C24H12Br2O6 in P-1 by r2SCAN+rVV10 → field gradient Vzz (Br) 78.2 ×10²¹ V/m², field gradient's asymmetry (Br) 0.02, quadrupole coupling size (Br) 583 MHz, highest NQR line (Br) 292 MHz
PtIrSe4 in P2/m by r2SCAN+rVV10 → mean Bader charge (Pt) 0.13 e, mean Bader charge (Ir) 0.25 e, mean Bader charge (Se) -0.09 e
Am2ReO5 in I4/m by HSE06 → calculated least direct gap 1.85 eV
BaBi(BF4)F6 in Pnma by r²SCAN → nearest neighbours (B–F) 1.40 Å, nearest neighbours (Bi–F) 1.99 Å, nearest neighbours (Ba–F) 2.65 Å
SrCa2Te3 in P-3m1 by r2SCAN+rVV10 → nearest neighbours (Ca–Te) 3.19 Å, nearest neighbours (Sr–Te) 3.30 Å
Sr2Pt4GaAs3 in P-4m2 by r²SCAN → formation energy -0.86 eV per atom
K(UO2)2(C2O4)2(OH)·2H2O in P2_1/m by r2SCAN+U → energy above hull 65 meV/atom, density 3.71 g/cm³
C19H15ClN2O in P-1 by r2SCAN+rVV10 → nearest neighbours (C–Cl) 1.74 Å